DFT results

Crystal; Space group; Functional; Electron effective mass [electron masses]
SrCaZr2O6; Cmmm; r²SCAN; 0.58
CdZn2F6; C2/m; r²SCAN; 0.48
NaScAs2O7; C2; r²SCAN; 0.57
BaLa4Co5O15; P-1; r2SCAN+U; 2.50
LiTlHfCl6; P-31c; r2SCAN+rVV10; 1.50
C15H11F3N2O2Pd; Cc; r2SCAN+rVV10; 2.80
Ca4AsSe2I; P2/m; r2SCAN+rVV10; 0.42
In2VBr5; Fmm2; r2SCAN+U+rVV10; 34.00
Li3CeSc2Se6; C2/m; r²SCAN; 0.73
Li3YPu2S6; C2/m; r²SCAN; 28.00
Ni6OF11; Cm; r2SCAN+U; 46.00
NaTe3; P-3c1; r2SCAN+rVV10; 0.20
Ti3GeO7; P2_1/m; r2SCAN+U; 2.10
K2Hg3Ge2S8; C2; r2SCAN+rVV10; 0.40
Fr2AgBiBr6; Fm-3m; r2SCAN+rVV10; 0.30
ThNH; F-43m; r²SCAN; 0.68
NiBr2F8; P-1; r2SCAN+rVV10; 11.00
Cs2AgGaCl6; Fm-3m; r2SCAN+rVV10; 0.30
Ba3Ti2O7; I4/mmm; r²SCAN; 0.72
Cs5NbO4F2; Amm2; r2SCAN+rVV10; 0.59
CsCe2Br6; P-31m; r2SCAN+U; 8.80
platinum(II) sulfate; Ibam; r2SCAN+rVV10; 0.65
Fe(TeO3)F; P2_1/c; r2SCAN+U; 13.00
C12H14N6Ni; P-1; r2SCAN+rVV10; 2.00